Calculated properties

r²SCAN gives TaAl3 (space group I4/mmm) (D0₂₂, [111] uniaxial-stress tension (transverse and shear stresses zero)) (remark: past the first instability in r2SCAN) a transverse strain (perpendicular to the load and to [1-10], at 30% tensile strain) of -7.2 %.
r²SCAN+rVV10//rev-vdW-DF2 predicts that single I atom adsorbed on Ru(0001) with 1.3 preadsorbed C6H5CH2CH3 per nm² (1.59 nm² cell, PhEt: ethylbenzene) (remark: the same calculation in rev-vdW-DF2 missed its lab check on clean surfaces; the clean surface's cell may differ in width) has a change in adsorption energy from the clean surface (positive if weaker) of 0.16 eV.
RPBE + transition-state theory with a kT/h prefactor predicts that a Si3≡Si• dangling bond near the SiO2/Si(001) interface, model 3 (0.8 Å into the Si from interface 2, total charge 0, reaction: Si• + HCl → Si-Cl + H) (remark: one path at one site in one model; the released atom ends up bonded, not free; may include a change elsewhere in the stack; not checked against measurements) has a log10 of the zero-point-corrected reverse rate per second (at 125 °C) of 0.7 and a log10 of the zero-point-corrected reverse rate per second (at 400 °C) of 5.9.
r²SCAN+rVV10 on rescaled r²SCAN geometries gives carbon trapped by the nitrogen vacancy in TiAlN2 (space group I41/amd) (C next to 3 Al and 3 Ti, including the vacancy's formation, C taken from diamond, removed N referred to the pure element) (remark: not checked against measurements) a solution energy (without zero-point energy) of 2.24 eV.
GGA-PBEsol gives a (110) superlattice of perovskite SrTiO3 and SrZrO3 (3 and 1 cation planes in turn, stress-free, space group P21, pseudocubic axes a ≤ b) (remark: not checked against measurements) a lattice constant a of 3.916 Å, a lattice constant b of 3.962 Å, a lattice constant c of 3.974 Å, a volume per formula unit of 61.66 Å³, a mean bond angle at the anions that join octahedra of 165.8 degrees and a largest deviation of a cell angle from 90° of 0.1 degrees.
rev-vdW-DF2 predicts that the band of the bend of OH bonded to two Zn (one mode per cell) at the reacting site after the step O-H* + WF6 → O-WF5* + HF on amorphous InGaZnO4 with 6.9 OH per nm² (1.2 nm² cell) (remark: such values missed their lab check in r2SCAN+rVV10; one small patch, and a learned potential made the glass; the product may have lower forms) has a harmonic wavenumber of 890 cm-1.
r²SCAN gives Mg diffusion along the coincidence interface of Cu(111) with C-terminated 3C-SiC(-1-1-1) (surface cell ratio 13:9, misorientation 13.9°, ε1 = -1.4% and ε2 = -1.4% in SiC) (remark: this method missed its lab check; an idealized interface) a segregation energy from its most stable site in bulk Cu (negative if bound) of -1.05 eV.
binary-encounter-Bethe (BEB) theory on Hartree-Fock orbitals with an ωB97M-V threshold predicts that gaseous RuCl2(CO)4 (name: tetracarbonyldichlororuthenium) (remark: not checked against measurements) has a total electron-impact ionization cross section at 10 eV of 0.0486 Å², a total electron-impact ionization cross section at 12 eV of 0.682 Å² and a total electron-impact ionization cross section at 15 eV of 2.61 Å².